Within DFT-r2SCAN, La7Ru4C9 (space group No. 12) is found to have a ρλ product along the least favorable axis of 59.0 ×10⁻¹⁶ Ω m².

Within DFT-r2SCAN, SrAu5Ga2 (space group Immm) is found to have a ρλ product along the least favorable axis of 19.4 ×10⁻¹⁶ Ω m².

Pd3PtIn4 (space group No. 146) was studied in DFT-r2SCAN, where its ρλ product along the least favorable axis equals 16.8 ×10⁻¹⁶ Ω m².

CaLa2Rh4Sn3 (space group No. 115) was studied in DFT-r2SCAN, where its ρλ product along the least favorable axis equals 35.0 ×10⁻¹⁶ Ω m².